- theta-Al₂O₃ [C2/m], vacancy–vacancy complex (Vac_O–Vac_Al), charge -2, spin 1/2, on the Al site with 4 O at a mean 1.77 Å and the O site with 3 Al at a mean 1.83 Å, about Cs symmetry, nucleus: O with 4 Al at 1.80 to 2.06 Å, 1.93 Å from the atom with the most spin, mean of 2 alike: HSE a_iso(¹⁷O) -35.4 MHz, oxygen-17 anisotropic hyperfine constant b, defined by A∥ = a + 2b -4.22 MHz, eQV_zz/h at the ¹⁷O nucleus -0.92 MHz, EFG asymmetry parameter η 0.51, site spin magnetisation (Voronoi-cell integration) 0.042 electrons, s contribution to the site's PAW-sphere spin magnetisation 0.004 electrons
- monoclinic HfO₂, H–Si complex (Hᵢ–Si_Hf), charge 0, spin 1/2, about C1 symmetry, nucleus: O with 1 Si at 1.67 Å and 2 Hf at 2.13 to 2.18 Å, 1.67 Å from the atom with the most spin: PBEsol on HSE06 geometries (remark: this charge is never the stable one) a_iso(¹⁷O) -51.3 MHz, oxygen-17 anisotropic hyperfine constant b, defined by A∥ = a + 2b -12.7 MHz, eQV_zz/h at the ¹⁷O nucleus -2.74 MHz, site spin magnetisation (Voronoi-cell integration) 0.077 electrons
- alpha-quartz O₂Si [P3₂21], vacancy–Ge complex (Vac_O–Ge_Si), charge +1, spin 1/2, about C1 symmetry, nucleus: O with 1 Si at 1.61 Å and 1 Ge at 1.75 Å, 1.75 Å from the atom with the most spin, the 2nd highest in isotropic coupling's size of 3 such: PBEsol on HSE06 geometries (remark: this charge is never the stable one) a_iso(¹⁷O) -80.5 MHz, oxygen-17 anisotropic hyperfine constant b, defined by A∥ = a + 2b -12.4 MHz, eQV_zz/h at the ¹⁷O nucleus -6.35 MHz, site spin magnetisation (Voronoi-cell integration) 0.078 electrons
- InGaZnO4 [P2/m], Os on Ga's site, Ga and Zn ordered in rows, charge +3, spin 1, about Cs symmetry, nucleus: O with 1 Ga at 1.93 Å, 1 Os at 2.06 Å and 2 Zn at 2.10 Å, 2.06 Å from the atom with the most spin: PBEsol on HSE06 geometries a_iso(¹⁷O) 1.65 MHz, oxygen-17 anisotropic hyperfine constant b, defined by A∥ = a + 2b 1.46 MHz, site spin magnetisation (Voronoi-cell integration) 0.041 electrons
- zincite (OZn), vacancy–N complex (Vac_O–N_O), charge 0, spin 1/2, about Cs symmetry, nucleus: O with 4 Zn at 1.94 to 1.99 Å, 1.94 Å from the atom with the most spin, mean of 2 alike, the lower in isotropic coupling's size of 2 such: PBEsol on HSE06 geometries (remark: this charge is never the stable one) a_iso(¹⁷O) -13.5 MHz, oxygen-17 anisotropic hyperfine constant b, defined by A∥ = a + 2b -3.15 MHz, eQV_zz/h at the ¹⁷O nucleus -0.94 MHz, site spin magnetisation (Voronoi-cell integration) 0.022 electrons
- monoclinic O₂Zr [P2₁/c], Zr-site Ti (Ti_Zr), charge -2, spin 1, about C1 symmetry, nucleus: O with 3 Zr at 2.10 to 2.22 Å and 1 Ti at 2.25 Å, 2.25 Å from the atom with the most spin: PBEsol on HSE06 geometries a_iso(¹⁷O) 1.75 MHz, oxygen-17 anisotropic hyperfine constant b, defined by A∥ = a + 2b -1.53 MHz, eQV_zz/h at the ¹⁷O nucleus 0.54 MHz, site spin magnetisation (Voronoi-cell integration) 0.038 electrons